First-principles data

zinc blende GeSi, Sn_Si, ordered host, defect in charge state 0; HSE06; distance from Sn to Ge (the 4 nearest Ge) 2.57 Å; stretching force constant between Sn and Ge (the 4 nearest Ge) 8.1 eV/Å²
Ge, Sn_Ge, electrically neutral; HSE06; distance from Sn to Ge (the 4 nearest Ge) 2.58 Å; stretching force constant between Sn and Ge (the 4 nearest Ge) 7.7 eV/Å²